Simulation summary

zinc-blende gallium monophosphide, Cd–vacancy complex (Cd(Ga)–V(Ga)) by r2SCAN (remark: Cd_Ga–v_Ga(0) can rearrange into a lower defect; the host may rearrange around Cd_Ga–v_Ga(0); Cd_Ga–v_Ga can rearrange into a lower defect) => E(2-/0) - E_VBM 0.77 eV
wurtzite GaN in P63mc, N vacancy by r2SCAN => E(+/3+) - E_VBM -0.14 eV, E(0/+) - E_VBM 2.42 eV
Zn2Ti3O8 in P4332, interstitial H atom (H(i)) by HSE06 (remark: further charges may be stable) => E(0/+) - E_VBM 3.86 eV, E_CBM - E(0/+) 0.56 eV
rutile tin(IV) oxide, Al–Sb complex (Al(Sn)–Sb(Sn)) by PBE0 => E(0/+) - E_VBM 0.83 eV
Li3SbO4 in P2/c, O vacancy, site 4g at 0.26 0.14 0.02 by r2SCAN with HSE06 band edges (remark: further charges may be stable) => E(+/2+) - E_VBM 2.31 eV, E_CBM - E(+/2+) 2.84 eV, E(0/+) - E_VBM 2.42 eV, E_CBM - E(0/+) 2.73 eV
Rb2SrThS4 in P2/m, Y on Th's site by r2SCAN+rVV10 with HSE06 band edges => E(-/0) - E_VBM 0.87 eV, E_CBM - E(-/0) 2.34 eV
4H-carborundum, substitutional K impurity at the Si site (K(Si)), on the 2a site, fractional coordinates 0, 0, 0 by DD-RSH-CAM => E(0/+) - E_VBM 1.34 eV, E_CBM - E(0/+) 2.01 eV, E(-/0) - E_VBM 1.92 eV, E_CBM - E(-/0) 1.44 eV, E(2-/-) - E_VBM 2.26 eV, E_CBM - E(2-/-) 1.10 eV
Cu2ZnGeSe2S2 in Pmn21, vacancy on the Zn sublattice (V(Zn)) by r2SCAN with HSE06 band edges => E(-/0) - E_VBM 0.06 eV, E_CBM - E(-/0) 1.40 eV, E(2-/-) - E_VBM 0.23 eV, E_CBM - E(2-/-) 1.22 eV
ordered Mg0.5Cd0.5Te0.5Se0.5 in R3m, substitutional F impurity at the Te site (F(Te)) by HSE06 => E(-/+) - E_VBM 1.04 eV, E_CBM - E(-/+) 0.79 eV
monoclinic hafnium(IV) oxide in P21/c, Al–N complex (Al(Hf)–N(O)) by HSE06 (remark: Al_Hf–N_O(+4) has rearranged away from the named sites) => E(3+/4+) - E_VBM 0.91 eV, E_CBM - E(3+/4+) 4.78 eV
Dy2O3 in Ia-3, In on Dy's site, site 8a at 0 0 0 by r2SCAN with HSE06 band edges (remark: 4f levels left out) => E(2-/0) - E_VBM 4.74 eV, E_CBM - E(2-/0) 0.74 eV
Ba2Ga6O11 in Pnnm, vacancy on the Ba sublattice (V(Ba)), Wyckoff position 4g (0.03, 0.15, 0) by HSE06 (remark: further charges may be stable) => E(2-/-) - E_VBM 0.69 eV, E_CBM - E(2-/-) 3.84 eV
zinc-blende cadmium(II) telluride in F-43m, substitutional Ru impurity at the Cd site (Ru(Cd)) by r2SCAN+rVV10 with HSE06 band edges => E(+/2+) - E_VBM 0.25 eV, E_CBM - E(+/2+) 1.32 eV, E(0/+) - E_VBM 0.70 eV, E_CBM - E(0/+) 0.88 eV, E(-/0) - E_VBM 1.10 eV, E_CBM - E(-/0) 0.47 eV
KLi2AsSe4 in I-42m, As-on-Li antisite defect (As(Li)) by DD-RSH-CAM (remark: further charges may be stable) => E(+/2+) - E_VBM 1.21 eV, E_CBM - E(+/2+) 1.30 eV, E(0/+) - E_VBM 1.70 eV, E_CBM - E(0/+) 0.81 eV
tungsten dinitride (WN2) in Fd-3m, substitutional Ta impurity at the W site (Ta(W)) by r2SCAN with HSE06 band edges => E(-/0) - E_VBM 0.40 eV, E_CBM - E(-/0) 0.97 eV
TlVO(SO4)2 in P212121, Cl on O's site, site 4a at 0.21 0.23 0.62 by r2SCAN with HSE06 band edges (remark: further charges may be stable) => E(0/+) - E_VBM 1.70 eV, E_CBM - E(0/+) 1.02 eV
ordered CdTe0.5Se0.5 in P-4m2, vacancy on the Se sublattice (V(Se)) by HSE06 (remark: further charges may be stable) => E(0/2+) - E_VBM 1.06 eV, E_CBM - E(0/2+) 0.29 eV
Rb2Na3ReO6 in C2/m, Na self-interstitial (Na(i)) by HSE06 (remark: further charges may be stable) => E(0/+) - E_VBM 2.90 eV, E_CBM - E(0/+) 0.64 eV
c-elemental silicon, Ga–Zn complex (Ga(Si)–Zn(Si)) by r2SCAN => E(-/0) - E_VBM 0.13 eV
CaInF5 in C2/c, substitutional Sn impurity at the In site (Sn(In)) by r2SCAN with HSE06 band edges => E(-/+) - E_VBM 5.63 eV, E_CBM - E(-/+) 1.74 eV
zircon-type ZrSiO4, Al–H complex (Al(Si)–H(i)) by r2SCAN => E(2-/0) - E_VBM 4.32 eV
4H-stannic sulfide, Sn-on-S antisite defect (Sn(S)), on the 2a site, fractional coordinates 0, 0, 0.12 by r2SCAN+rVV10 with HSE06 band edges (remark: further charges may be stable) => E(2+/4+) - E_VBM 1.47 eV, E_CBM - E(2+/4+) 0.68 eV
SrVO2(SeO3)F in Pbca, substitutional S impurity at the F site (S(F)) by HSE06 (remark: further charges may be stable) => E(2+/3+) - E_VBM 1.32 eV, E_CBM - E(2+/3+) 3.17 eV, E(+/2+) - E_VBM 2.45 eV, E_CBM - E(+/2+) 2.03 eV, E(-/+) - E_VBM 2.51 eV, E_CBM - E(-/+) 1.97 eV
RbNdMo2O8 in Pbcn, Rb on Nd's site by r2SCAN with HSE06 band edges (remark: 4f levels left out) => E(2-/-) - E_VBM 2.37 eV, E_CBM - E(2-/-) 2.76 eV
ordered Hf0.5Zr0.5O2 in Pc, vacancy–vacancy complex (V(O)–V(Zr)), ordered alloy structure by HSE06 (remark: the host may rearrange around v_O–v_Zr(+2); a lower state of v_O–v_Zr(+2) may be missing; the host may rearrange around v_O–v_Zr(+1)) => E(+/2+) - E_VBM 1.31 eV, E_CBM - E(+/2+) 4.27 eV
ordered In0.75Al0.25N in Cm, N-on-Al antisite defect (N(Al)) by r2SCAN with HSE06 band edges => E(+/2+) - E_VBM 1.10 eV, E_CBM - E(+/2+) 0.31 eV
xenotime terbium(III) phosphate, substitutional C impurity at the O site (C(O)) by DD-RSH-CAM (remark: further charges may be stable; 4f levels left out) => E(2+/4+) - E_VBM 2.91 eV, E_CBM - E(2+/4+) 7.09 eV, E(+/2+) - E_VBM 3.26 eV, E_CBM - E(+/2+) 6.74 eV, E(0/+) - E_VBM 3.71 eV, E_CBM - E(0/+) 6.28 eV
beta-Ga2O3 in C2/m, Be on Ga's site next to S on O's site by HSE06 => E(+/3+) - E_VBM 1.78 eV, E_CBM - E(+/3+) 2.40 eV, E(-/+) - E_VBM 2.09 eV, E_CBM - E(-/+) 2.09 eV
β-tricalcium dinitride, interstitial H atom (H(i)) by r2SCAN with HSE06 band edges => E(-/+) - E_VBM 1.58 eV, E_CBM - E(-/+) 0.14 eV
strontium hexagallate (SrGa12O19) in P63/mmc, vacancy on the O sublattice (V(O)), Wyck. 6h, x/a = 0.82, y/b = 0.64, z/c = 0.25 by HSE06 (remark: further charges may be stable; By its imaginary polar vibration the perfect crystal would distort at 0 K, and these numbers are for the undistorted form) => E(+/2+) - E_VBM 2.43 eV, E_CBM - E(+/2+) 1.55 eV, E(0/+) - E_VBM 2.92 eV, E_CBM - E(0/+) 1.07 eV
ordered Hg0.5Zn0.5S in P-4m2, vacancy on the S sublattice (V(S)) by HSE06 (remark: further charges may be stable) => E(0/2+) - E_VBM 0.84 eV, E_CBM - E(0/2+) 0.70 eV
MoTe2 in P-6m2, interstitial H by r2SCAN+rVV10 with HSE06 band edges => E(0/+) - E_VBM 0.99 eV, E_CBM - E(0/+) 0.28 eV, E(-/0) - E_VBM 1.27 eV, E_CBM - E(-/0) 0.00 eV